Crystal; Symmetry; Case; Theory; Result
MnNpO5Pb; P-1; Mössbauer signal from 237Np nuclei; DFT (r2SCAN); site-averaged isomer shift δIS (rel. to NpAl2) -57 mm/s
Co6MnTi5; Cmmm; -; DFT (r2SCAN); "avg. Bader vol. (Ti) 9.7 Å3; avg. Bader vol. (Mn) 12.3 Å3; avg. Bader vol. (Co) 16.0 Å3"